Compound	Symmetry	System	Method	Remark	Vacuum work function [eV]
Ti2Nb3N5(010) slab	C2/m	8.6 Å thick film	r2SCAN	-	2.7
GeTe2	I-42d	(110) surface, 12.3 Å film	PBEsol	doubtful	4.8